Calculated properties

| Crystal | Symmetry | Method | min. optical phonon freq. at Γ (imag. as negative) [cm-1] | Basal-plane resistivity due to electron-phonon scattering at 300 K [micro-ohm cm] | Phonon-induced electrical resistivity in the c direction at 300 K [micro-ohm cm] | e-ph coupling constant | Electronic mean free path at T = 300 K [nm] |
|---|---|---|---|---|---|---|---|
| CaNiRuGe$_2$ | I$\bar{4}$m2 | GGA-PBEsol | 142.0 | 19.28 | 12.74 | 0.220 | 10.67 |